First-principles data

According to DFT (r2SCAN), BaLa2FeS5 [I4/mcm] has a maximum atomic magnetic moment μ_max of 3.24 μ_B, a spontaneous magnetization of 0.00 T and a lowest energy among non-FM spin configurations, referenced to FM of -1 meV per magnetic atom. At the DFT (r2SCAN) level, TiRe2Co3P3 [Amm2] shows a maximum atomic magnetic moment μ_max of 0.93 μ_B, a spontaneous magnetization of 0.22 T, an absolute spin polarisation at the Fermi level of 63 % and a lowest energy among non-FM spin configurations, referenced to FM of 19 meV per magnetic atom.